First-principles data

[r2SCAN meta-GGA] cadmium tetraphosphide [No. 14]: shear elastic modulus = 32.4 GPa, E = 83.2 GPa, Poisson coefficient = 0.28, ρ = 3.79 g/cm3, bulk modulus B = 63.9 GPa, A^U = 0.57 [lab value: density 3.9 g/cm³ (monoclinic)]
[r2SCAN meta-GGA] Ag1 In1 Pd1 Sr1 [No. 160]: shear elastic modulus = 21.6 GPa, E = 56.5 GPa, Poisson coefficient = 0.31, ρ = 6.87 g/cm3, bulk modulus B = 44.4 GPa, A^U = 0.80
[r2SCAN meta-GGA] ScCoGa2 [Cmcm]: shear elastic modulus = 50.0 GPa, E = 132 GPa, Poisson coefficient = 0.32, ρ = 6.62 g/cm3, bulk modulus B = 119 GPa, A^U = 1.8
[r2SCAN+rVV10] F5 N2 Sb1 [No. 71]: shear elastic modulus = 10.0 GPa, E = 25.1 GPa, Poisson coefficient = 0.26, ρ = 3.12 g/cm3, bulk modulus B = 9.6 GPa, A^U = 12
[r2SCAN meta-GGA] Mg1 P4 Si2 Sr1 [No. 82]: shear elastic modulus = 28.4 GPa, E = 73.7 GPa, Poisson coefficient = 0.30, ρ = 2.80 g/cm3, bulk modulus B = 50.7 GPa, A^U = 1.5
[r2SCAN meta-GGA] Ni1 Sb9 Zr5 [No. 85]: shear elastic modulus = 55.3 GPa, E = 140 GPa, Poisson coefficient = 0.26, ρ = 7.72 g/cm3, bulk modulus B = 97.1 GPa, A^U = 0.52
[r2SCAN meta-GGA] B2 Ba2 Cu1 O6 [No. 12]: shear elastic modulus = 28.5 GPa, E = 75.6 GPa, Poisson coefficient = 0.33, ρ = 5.04 g/cm3, bulk modulus B = 57.0 GPa, A^U = 3.4
[r2SCAN meta-GGA] Nb1 Rh2 Zr6 [No. 12]: shear elastic modulus = 38.6 GPa, E = 104 GPa, Poisson coefficient = 0.35, ρ = 7.81 g/cm3, bulk modulus B = 118 GPa, A^U = 0.33
[r2SCAN meta-GGA] Pd7GaGe2 [I4/mmm]: shear elastic modulus = 51.3 GPa, E = 139 GPa, Poisson coefficient = 0.36, ρ = 10.2 g/cm3, bulk modulus B = 163 GPa, A^U = 0.30
[r2SCAN meta-GGA] PdTeSe [Pmn21]: shear elastic modulus = 15.2 GPa, E = 42.8 GPa, Poisson coefficient = 0.41, ρ = 7.42 g/cm3, bulk modulus B = 73.0 GPa, A^U = 1.8
[r2SCAN meta-GGA] N2 Sr1 Ti1 [No. 129]: shear elastic modulus = 56.3 GPa, E = 148 GPa, Poisson coefficient = 0.31, ρ = 4.68 g/cm3, bulk modulus B = 129 GPa, A^U = 2.9
[r2SCAN meta-GGA] ZrFeRh4Zn2 [P4/mmm]: shear elastic modulus = 86.8 GPa, E = 227 GPa, Poisson coefficient = 0.31, ρ = 10 g/cm3, bulk modulus B = 199 GPa, A^U = 0.24
[r2SCAN meta-GGA] Pr1 Ru1 Sn1 [No. 62]: shear elastic modulus = 40.0 GPa, E = 106 GPa, Poisson coefficient = 0.32, ρ = 8.71 g/cm3, bulk modulus B = 100 GPa, A^U = 0.37
[r2SCAN+rVV10] triclinic boric acid: shear elastic modulus = 10.3 GPa, E = 26.2 GPa, Poisson coefficient = 0.28, ρ = 1.69 g/cm3, bulk modulus B = 14.5 GPa, A^U = 5.8 [lab value: density 1.49 g/cm³]
[r2SCAN meta-GGA] Cu6 La4 Mg1 S10 [No. 2]: shear elastic modulus = 38.8 GPa, E = 100 GPa, Poisson coefficient = 0.29, ρ = 5.22 g/cm3, bulk modulus B = 78.0 GPa, A^U = 0.33
[r2SCAN meta-GGA] In1 Sn1 V6 [No. 200]: shear elastic modulus = 63.5 GPa, E = 160 GPa, Poisson coefficient = 0.26, ρ = 7.01 g/cm3, bulk modulus B = 113 GPa, A^U = 0.23